First-principles data

r2SCAN-D4//PBE0-D3(BJ) predicts that the gas-phase reaction Co(acac)2 → Co(acac) + acac (acac: acetylacetonato) (remark: not checked against measurements) has a bond dissociation enthalpy at 298 K of 434.2 kJ/mol.
PBE0-D3(BJ) predicts that the gas-phase reaction Hf(NMe2)3(NSi2H6) → Hf(NMe2)3 + NSi2H6 (NSi2H6: disilylamido) (remark: not checked against measurements) has a bond dissociation enthalpy at 298 K of 477.7 kJ/mol and a reaction entropy at 298 K and 1 bar of 195 J/(mol K).
ωB97M(2)//PBE0-D3(BJ) gives the gas-phase reaction SiEtCl3 → SiCl3 + Et a bond dissociation enthalpy at 298 K of 387.7 kJ/mol.
ωB97M-V//PBE0-D3(BJ) predicts that the gas-phase reaction AlMe2(dmp) → AlMe2 + dmp (dmp: 3-dimethylaminopropyl) (remark: not checked against measurements) has a bond dissociation enthalpy at 298 K of 441.5 kJ/mol, a Gibbs energy of reaction at 298 K and 1 bar of 375 kJ/mol, a Gibbs energy of reaction at 500 K and 1 bar of 330 kJ/mol and a Gibbs energy of reaction at 700 K and 1 bar of 287 kJ/mol.
PBE0-D3(BJ) predicts that the gas-phase reaction Ti(NMe2)3(Me-amd) → Ti(NMe2)2(Me-amd) + NMe2 (Me-amd: N,N'-dimethylacetamidinato) (remark: not checked against measurements) has a bond dissociation enthalpy at 298 K of 252.6 kJ/mol and a reaction entropy at 298 K and 1 bar of 208 J/(mol K).
PBE0-D3(BJ) gives the gas-phase reaction CCl4 → CCl3 + Cl a bond dissociation enthalpy at 298 K of 271.6 kJ/mol and a reaction entropy at 298 K and 1 bar of 157 J/(mol K).
CCSD(T)//PBE0-D3(BJ) predicts that the gas-phase reaction ZrCp2H2 → ZrCp2H + H (remark: not checked against measurements) has a bond dissociation enthalpy at 298 K of 291.4 kJ/mol.
PBE0-D3(BJ) predicts that the gas-phase reaction TaF4Cl → TaF3Cl + F has a bond dissociation enthalpy at 298 K of 554.8 kJ/mol and a reaction entropy at 298 K and 1 bar of 152 J/(mol K).
PBE0-D3(BJ) predicts that the gas-phase reaction AlMe(NMe2)2 → Al(NMe2)2 + Me (remark: not checked against measurements) has a bond dissociation enthalpy at 298 K of 339.5 kJ/mol and a reaction entropy at 298 K and 1 bar of 150 J/(mol K).
ωB97M(2)//PBE0-D3(BJ) predicts that the gas-phase reaction ZnCl2(NHMe2) → ZnCl2 + HNMe2 (remark: not checked against measurements) has a bond dissociation enthalpy at 298 K of 105.4 kJ/mol.
ωB97M-V//PBE0-D3(BJ) gives the gas-phase reaction SiMe2(OMe)2 → SiMe2(OMe) + OMe (remark: not checked against measurements) a bond dissociation enthalpy at 298 K of 506.5 kJ/mol, a Gibbs energy of reaction at 298 K and 1 bar of 452 kJ/mol, a Gibbs energy of reaction at 500 K and 1 bar of 414 kJ/mol and a Gibbs energy of reaction at 700 K and 1 bar of 376 kJ/mol.
ωB97M-V//PBE0-D3(BJ) predicts that the gas-phase reaction GeHF3 → GeHF2 + F has a bond dissociation enthalpy at 298 K of 527.3 kJ/mol, a Gibbs energy of reaction at 298 K and 1 bar of 482 kJ/mol, a Gibbs energy of reaction at 500 K and 1 bar of 451 kJ/mol and a Gibbs energy of reaction at 700 K and 1 bar of 421 kJ/mol.
r2SCAN-D4//PBE0-D3(BJ) gives the gas-phase reaction TaCl4(acac) → TaCl4 + acac (acac: acetylacetonato) (remark: not checked against measurements) a bond dissociation enthalpy at 298 K of 414.1 kJ/mol.
ωB97M-V//PBE0-D3(BJ) predicts that the gas-phase reaction BBr3(NH2Me) → BBr3 + MeNH2 (remark: this method missed its lab check) has a bond dissociation enthalpy at 298 K of 138.8 kJ/mol, a Gibbs energy of reaction at 298 K and 1 bar of 89 kJ/mol, a Gibbs energy of reaction at 500 K and 1 bar of 55 kJ/mol and a Gibbs energy of reaction at 700 K and 1 bar of 22 kJ/mol.
r2SCAN-D4//PBE0-D3(BJ) predicts that the gas-phase reaction Li(iPr-fmd) → Li + iPr-fmd (iPr-fmd: N,N'-diisopropylformamidinato) (remark: not checked against measurements) has a bond dissociation enthalpy at 298 K of 360.5 kJ/mol.
PBE0-D3(BJ) predicts that the gas-phase reaction YCl3(NCMe) → YCl3 + MeCN (NCMe: acetonitrile) (remark: not checked against measurements) has a bond dissociation enthalpy at 298 K of 126.5 kJ/mol and a reaction entropy at 298 K and 1 bar of 121 J/(mol K).
ωB97M(2)//PBE0-D3(BJ) predicts that the gas-phase reaction Sn(OEt)4 → Sn(OEt)3 + OEt (remark: not checked against measurements) has a bond dissociation enthalpy at 298 K of 323.0 kJ/mol.
ωB97M-V//PBE0-D3(BJ) predicts that the gas-phase reaction AlCl2(acac) → AlCl(acac) + Cl (acac: acetylacetonato) (remark: not checked against measurements) has a bond dissociation enthalpy at 298 K of 538.7 kJ/mol, a Gibbs energy of reaction at 298 K and 1 bar of 496 kJ/mol, a Gibbs energy of reaction at 500 K and 1 bar of 466 kJ/mol and a Gibbs energy of reaction at 700 K and 1 bar of 436 kJ/mol.
r2SCAN-D4//PBE0-D3(BJ) gives the gas-phase reaction InMe3(C2H4) → InMe3 + C2H4 (remark: this method missed its lab check; a ligand is only loosely held) a bond dissociation enthalpy at 298 K of 28.8 kJ/mol.
ωB97M-V//PBE0-D3(BJ) predicts that the gas-phase reaction TaF2Cl3 → TaFCl3 + F has a bond dissociation enthalpy at 298 K of 531.5 kJ/mol, a Gibbs energy of reaction at 298 K and 1 bar of 483 kJ/mol, a Gibbs energy of reaction at 500 K and 1 bar of 450 kJ/mol and a Gibbs energy of reaction at 700 K and 1 bar of 417 kJ/mol.
PBE0-D3(BJ) predicts that the gas-phase reaction Si(OMe)3(StBu) → Si(OMe)3 + StBu (remark: not checked against measurements) has a bond dissociation enthalpy at 298 K of 382.8 kJ/mol and a reaction entropy at 298 K and 1 bar of 196 J/(mol K).
r2SCAN-D4//PBE0-D3(BJ) gives the gas-phase reaction Se(SiMe3)Cl → SeCl + SiMe3 a bond dissociation enthalpy at 298 K of 311.7 kJ/mol.
ωB97M(2)//PBE0-D3(BJ) predicts that the gas-phase reaction WF5(OiPr) → WF5 + OiPr (remark: not checked against measurements) has a bond dissociation enthalpy at 298 K of 399.7 kJ/mol.
ωB97M(2)//PBE0-D3(BJ) predicts that the gas-phase reaction SiMe(NMe2)3 → SiMe(NMe2)2 + NMe2 (remark: not checked against measurements) has a bond dissociation enthalpy at 298 K of 415.4 kJ/mol.